First-principles data

| compound | symmetry | case | theory | remark | result |
|---|---|---|---|---|---|
| monoclinic HfO₂ | - | Sc_Hf-Ba_Hf complex | r2SCAN | the host may rearrange around Ba_Hf–Sc_Hf(-1) | metastable (-1/-2) CTL above the VBM 1.19 eV |
| hexagonal La₂O₃ | P3̄m1, trigonal | C_La defect | r2SCAN | C_La(-3) can rearrange into a lower defect; C_La can rearrange into a lower defect; the host may rearrange around C_La(-3) | metastable (-2/-3) CTL above the VBM 3.15 eV |
| m-ZrO₂ | - | C_O-C_O complex | r2SCAN | a level of C_O–C_O may be missing | metastable (+5/+4) CTL above the VBM 0.35 eV; metastable (+4/+3) CTL above the VBM 2.52 eV; metastable (+3/+2) CTL above the VBM 0.46 eV; metastable (0/-1) CTL above the VBM 3.26 eV; metastable (-1/-2) CTL above the VBM 3.35 eV; metastable (-3/-4) CTL above the VBM 2.91 eV |
| hafnon (HfSiO₄) | - | La_Hf-F_O complex | HSE06 | - | metastable (0/-1) CTL above the VBM 6.52 eV; metastable (0/-1) CTL below the CBM 0.72 eV |
| wurtzite GaN | - | Gaᵢ-Sc_Ga complex | r2SCAN | Sc_Ga–Ga_i(+1) has rearranged away from the named sites | metastable (+2/+1) CTL above the VBM 1.76 eV |
| alpha-Al₂O₃ | - | V_O defect | PBE0 | - | metastable (0/-1) CTL above the VBM 8.30 eV; metastable (-1/-2) CTL above the VBM 8.25 eV |
| zinc blende GaAs | F4̄3m, cubic | V_As-Ga_As complex | r2SCAN | Ga_As–v_As(-3) can rearrange into a lower defect; Ga_As–v_As can rearrange into a lower defect | metastable (-2/-3) CTL above the VBM 0.87 eV |
| MgO | Fm3̄m, cubic | B_Mg-Al_Mg complex | r2SCAN | Al_Mg–B_Mg(-1) has rearranged away from the named sites; Al_Mg–B_Mg can rearrange into a lower defect | metastable (0/-1) CTL above the VBM 4.82 eV; metastable (-1/-2) CTL above the VBM 5.57 eV |
| InGaZnO₄ | P2/m, monoclinic | N_O-Al_Zn complex, chemically ordered alloy | PBE0 | - | metastable (+2/+1) CTL above the VBM 0.90 eV |
| alpha-quartz SiO₂ | P3₂21, trigonal | V_Si-Hf_Si complex | HSE06 | Hf_Si–v_Si(-4) can rearrange into a lower defect; Hf_Si–v_Si(-4) has rearranged away from the named sites; Hf_Si–v_Si(-4) may not be converged; Hf_Si–v_Si can rearrange into a lower defect | metastable (-3/-4) CTL above the VBM 5.79 eV; metastable (-3/-4) CTL below the CBM 2.00 eV |
| HfZrO₄ | Pc, monoclinic | V_Zr-V_O complex, chemically ordered alloy | HSE06 | the host may rearrange around v_O–v_Zr(0) | metastable (0/-1) CTL above the VBM 1.66 eV; metastable (0/-1) CTL below the CBM 3.92 eV |
| beta-Ga2O3 | C2/m | C on O's site next to Cl on O's site | HSE06 | - | metastable (+1/0) CTL above the VBM 3.71 eV; metastable (+1/0) CTL below the CBM 0.48 eV; metastable (0/-1) CTL above the VBM 2.74 eV; metastable (0/-1) CTL below the CBM 1.45 eV |